Simulation summary

1. AlAsGaIn₂P₃ in No. 8: r²SCAN+D3(BJ) (remark: doubtful: it includes the strain energy of another functional's geometry) enthalpy of mixing ΔH_mix from the Cm end members In₂GaAlAs₄ and In₂GaAlP₄ 0.510 meV/atom